{"compound": "zinc on the hafnium site near the interface of a-HfO₂ on a-InGa₃Zn₂O₈", "system": "1.3 Å deep in the a-HfO₂ layer measured from interface 2, bonded to 6 O", "method": "HISS", "remark": "one site in one model; shallow levels aren't counted", "stable charge with the Fermi level at the VBM of amorphous InGa3Zn2O8 [e]": 2, "stable charge with the Fermi level at the CBM of amorphous InGa3Zn2O8 [e]": -2}